DFT results

We ran DFT (PBEsol) on Sn7Si3 (space group R3m) and found that its ρ$_{calc}$ is 5.067 g/cm³, its mean nearest-neighbor separation is 2.626 Å, its a is 4.390 Å, its c lattice constant is 53.92 Å and its avg. NN distance at the Sn site (4 neighbors) is 2.733 Å.